Simulation summary

When Si5C3SnGe [Cm] is calculated with OFR2, the D(E) averaged from about 0.4 eV below to about 0.4 eV above EF is 0.212 states/eV per atom.

When tetragonal MnPb2 intermetallic [No. 140] (in the unit cell of MnSn2) is calculated with PBEsol, the D(E) averaged from about 0.4 eV below to about 0.4 eV above EF is 0.639 states/eV per atom, the spin polarization around the Fermi energy is -18.83 %, the highest zone-center phonon frequency of the computed cell is 230.6 cm⁻¹ and the maximum spin magnetic moment on a single atom is 2.390 μB.

When monoclinic Sn2Se2S [No. 6] is calculated with optPBE-vdW, the D(E) averaged from about 0.4 eV below to about 0.4 eV above EF is 0.471 states/eV per atom and the enthalpy of mixing ΔH_mix from the R-3m end members Sn2Se3 and Sn2S3 is 3.895 meV per atom.

When tetragonal Pd4NiCoFe2P4 [No. 121] is calculated with LAK, the D(E) averaged from about 0.4 eV below to about 0.4 eV above EF is 0.359 states/eV per atom.

When tetragonal Ba10CaLa intermetallic [No. 139] is calculated with PBEsol, the D(E) averaged from about 0.4 eV below to about 0.4 eV above EF is 1.533 states/eV per atom, the isotropic shear modulus μ (Hill approximation) is 6.86 GPa, the Hill Young's modulus EH is 16.92 GPa, the highest zone-center phonon frequency of the computed cell is 112.9 cm⁻¹, the Hill-averaged Poisson ratio is 0.233 and the polycrystalline longitudinal elastic wave velocity vl is 2.218 km s⁻¹.

We ran OFR2 on hexagonal HfTa2V3N6 (hafnium tantalum vanadium nitride) [No. 187] and found that its D(E) averaged from about 0.4 eV below to about 0.4 eV above EF is 0.353 states/eV per atom.

We ran rVV10 on trigonal Si2Te3 [No. 162] and found that its D(E) averaged from about 0.4 eV below to about 0.4 eV above EF is 0.341 states/eV per atom, its isotropic shear modulus μ (Hill approximation) is 12.72 GPa, its Hill Young's modulus EH is 33.66 GPa, its C11 is 72.01 GPa, its C12 is 29.41 GPa and its C13 is 16.83 GPa.

We ran r2SCAN+SOC on hexagonal V3GaC2 (vanadium gallium carbide) [No. 194] and found that its D(E) averaged from about 0.4 eV below to about 0.4 eV above EF is 0.512 states/eV per atom.